DFT results

The (210) surface of InAl3P4 (space group P-43m) (ending in In (out of InAl) over P, half a plane of Al and P, from the bulk band edges) was studied in r2SCAN meta-GGA, where its electron affinity (EA) equals 3.14 eV.
an orthorhombic ordered Mg0.5Zn0.5O(110) slab (space group Pmc2_1) (top layer MgZnO2, then MgZnO2, from the bulk band edges) was studied in HSE06 hybrid DFT, where its electron affinity (EA) equals 2.96 eV.
Within HSE06 hybrid DFT, the (010) facet of orthorhombic Ag2GeO3 (silver metagermanate) (space group P2_12_12_1) (top layer O, then O and AgGe, from the bulk band edges) is found to have an electron affinity (EA) of 5.00 eV.
Within HSE06 hybrid DFT, a tetragonal Ga3Ir(001) slab (space group P4_2/mnm) (top layer Ga, then half a plane of Ga and IrGa, from the bulk band edges) is found to have an electron affinity (EA) of 4.02 eV.
Within HSE06 hybrid DFT, the (0001) surface of CuCoO3 (space group R-3) (ending in Cu over 3 O, from the bulk band edges) is found to have an electron affinity (EA) of 4.67 eV.
Within HSE06 hybrid DFT, an orthorhombic GaSr2Te5Y(010) slab (space group Cmc2_1) (top layer YTe, then Te, from the bulk band edges) is found to have an electron affinity (EA) of 4.14 eV.
an orthorhombic Ca2HfO4(010) slab (space group Pbam) (top layer O, then Ca, from the bulk band edges) was studied in HSE06 hybrid DFT, where its electron affinity (EA) equals 0.23 eV.
Within HSE06 hybrid DFT, the (10-10) surface of KAuF6 (space group R-3m) (ending in F over 2 F and KAu, from the bulk band edges) is found to have an electron affinity (EA) of 6.50 eV.
Within HSE06 hybrid DFT, an α-hafnium oxyphosphate(20-1) slab (top layer O, then O and P, from the bulk band edges) is found to have an electron affinity (EA) of 2.38 eV.
Within r²SCAN+rVV10, the (010) facet of monoclinic C2H5AgN2O5 (glycine silver nitrate) (space group P2_1/c) (top layer Ag, then O, from the bulk band edges) is found to have an electron affinity (EA) of 2.51 eV.
Within HSE06 hybrid DFT, a monoclinic FeO6Sr2Ta(10-1) slab (space group P2_1/c) (top layer 2 O, then O, from the bulk band edges) is found to have an electron affinity (EA) of 3.51 eV.
Within HSE06 hybrid DFT, a cubic Ba4O3(100) slab (space group P-43m) (top layer half a plane of O, then 2 Ba, from the bulk band edges) is found to have an electron affinity (EA) of 2.03 eV.
Within HSE06 hybrid DFT, a monoclinic F8RhSr2(010) slab (space group C2/m) (top layer 2 F, then Sr2RhF4, from the bulk band edges) is found to have an electron affinity (EA) of 6.40 eV.
an orthorhombic Ag8Se6Sn(110) slab (space group Pmn2_1) (top layer Se, then Ag, Ag and Ag, from the bulk band edges) was studied in r2SCAN meta-GGA, where its electron affinity (EA) equals 5.15 eV.
Within r²SCAN+U, a double perovskite Ca2CrO6Sb(001) slab (top layer Ca2O2, then 2 O, from the bulk band edges) is found to have an electron affinity (EA) of 1.48 eV.
Within r2SCAN meta-GGA, a triclinic AgBiFe2O8(111) slab (space group P1) (top layer O, then half a plane of O and FeO, from the bulk band edges) is found to have an electron affinity (EA) of 5.37 eV.
a monoclinic C10H8Br4CdN2(11-2) slab (space group P2_1/c) (top layer HBr (out of HBr2), then N, from the bulk band edges) was studied in r²SCAN+rVV10, where its electron affinity (EA) equals 3.13 eV.
a tetragonal B24CMg2(001) slab (space group P-4n2) (top layer 2 B, then 10 B, from the bulk band edges) was studied in HSE06 hybrid DFT, where its electron affinity (EA) equals 3.00 eV.
an orthorhombic B2CsO6Ta(100) slab (space group Pmn2_1) (top layer O, then O and B, from the bulk band edges) was studied in HSE06 hybrid DFT, where its electron affinity (EA) equals 3.83 eV.
The (010) surface of C4H12CaO10 (space group P-1) (ending in H over H and H, from the bulk band edges) was studied in HSE06 hybrid DFT, where its electron affinity (EA) equals 0.34 eV.
The (100) surface of BaH2TeO2F4 (space group Pmn21) (ending in H over OF, from the bulk band edges) was studied in HSE06 hybrid DFT, where its electron affinity (EA) equals 1.54 eV.
Within HSE06 hybrid DFT, a monoclinic B2Mg3O8Pt(111) slab (space group C2/m) (top layer O, then half a plane of Mg2B2, 2 O, O and MgPt, from the bulk band edges) is found to have an electron affinity (EA) of 3.72 eV.
an orthorhombic Cs2Mn3Te4(011) slab (space group Ibam) (top layer Mn, then Te, from the bulk band edges) was studied in HSE06 hybrid DFT, where its electron affinity (EA) equals 3.04 eV.
a tetragonal PbSnTe2(110) slab (space group P4/mmm) (top layer PbSnTe2, then PbSnTe2, from the bulk band edges) was studied in r²SCAN+rVV10, where its electron affinity (EA) equals 3.90 eV.
a monoclinic CrLa2S6Sc(001) slab (space group P2_1/c) (top layer half a plane of La2S2, then 2 S, ScCr, 2 S and La2S2, from the bulk band edges) was studied in HSE06 hybrid DFT, where its electron affinity (EA) equals 3.23 eV.
Within HSE06 hybrid DFT, a triclinic C10H18Cu2N4O10(01-1) slab (space group P-1) (top layer H (out of H2O2), then O (out of NHO), H, half a plane of H, H, N, NH (out of NHO), Cu, HO2 (out of H2O2) and H, from the bulk band edges) is found to have an electron affinity (EA) of 2.33 eV.
an orthorhombic S2Sc2Te(001) slab (space group Immm) (top layer half a plane of Te, then Sc, from the bulk band edges) was studied in HSE06 hybrid DFT, where its electron affinity (EA) equals 5.03 eV.
Within r²SCAN+rVV10, an orthorhombic ordered BaSe0.8S0.2(001) slab (space group Immm) (top layer half a plane of BaS, then BaSe, from the bulk band edges) is found to have an electron affinity (EA) of 2.04 eV.
Within HSE06 hybrid DFT, the (10-11) facet of rhombohedral CaZrO3 (calcium zirconium trioxide) (space group R-3c) (top layer O, then Zr, from the bulk band edges) is found to have an electron affinity (EA) of 2.10 eV.
a pyrochlore indium digermanate(110) slab (top layer half a plane of O, then half a plane of InGe, half a plane of O and InGeO3, from the bulk band edges) was studied in r2SCAN meta-GGA, where its electron affinity (EA) equals 5.08 eV.
a tetragonal CaMnSi(001) slab (space group P4/nmm) (top layer Ca, then Si, from the bulk band edges) was studied in HSE06 hybrid DFT, where its electron affinity (EA) equals 1.88 eV.
The (10-1) facet of monoclinic Sb2Te3 (diantimony tritelluride) (space group C2/m) (top layer Te, then Sb, from the bulk band edges) was studied in r²SCAN+rVV10, where its electron affinity (EA) equals 4.28 eV.